Simulation summary

Task: estimate the r²SCAN result for a Zn atom (bonded to 4 O; 2.44 Å from the defect) at interstitial H (charge -1; as a hydroxyl; nearest metals Zn at 2.4 Å, Zn at 2.4 Å, Zn at 2.5 Å, In at 2.7 Å and Ga at 2.8 Å) in amorphous InGaZnO4 (a-InGaZnO4) (remark: not checked against measurements; a learned potential made the glass; metals trap two of the electrons, and in HSE06 such forms are almost never as stable as charge +1; includes a lasting rearrangement of the glass; without the cell's charged background, about 0.2 eV higher per unit of positive charge; with the core hole its sign may differ).
Answer: initial-state Zn 1s binding-energy shift (relative to its element's mean in the defect-free film) 0.05 eV and initial-state Zn 1s binding-energy shift (relative to the same atom without the defect) 0.10 eV